Computed values

r2SCAN gives O trapped at a vacancy of Si in ZrSi2 in Cmcm (the lowest of the inequivalent Si sites, O next to 1 Si and 2 Zr, including the vacancy's formation, O taken from H2O with release of H2, removed Si referred to the pure element) (remark: not checked against measurements) a solution energy (without zero-point energy) of 0.77 eV and a solution energy (with zero-point energy) of 0.54 eV.
r2SCAN+rVV10 predicts that the reaction SiH2(g) → SiH2* (addition to dangling bonds; the Si atom bridges the two sites) at two bonded surface atoms (bare C and bare C) on otherwise hydrogen-terminated diamond(110) (1.07 nm² supercell) (remark: a structure isn't fully relaxed; one of the step's bonds has already formed) has a zero-point correction to the adsorption energy before reaction of 0.16 eV.
HSE06 predicts that a vacancy on the Zn sublattice in ZnSe (spin magnetic moments of 1 and 0 μB in charge states +1 and 0, respectively) (remark: the same atoms are lower as another defect; from an extrapolated curve; such barriers missed their lab check, and real ones can be far lower) has a classical capture barrier from the configuration-coordinate curves (hole capture at charge 0) of 0.03 eV and a Marcus capture barrier (hole capture at charge 0) of 0.04 eV.
RPBE gives interstitial B at the coincidence interface of tetragonal MoSi2(110) with bcc Ta(110) (1.06 nm² of interface per solute atom, supercell with 3:7 surface cells, rotation angle 24.7°, in-plane strains in Ta of 1.4% and -3.1%) (remark: not checked against measurements; an idealized interface, with no sites tried inside the Ta) a segregation energy from an interstitial site in bulk MoSi2 (negative if bound) (most stable site) of -2.10 eV.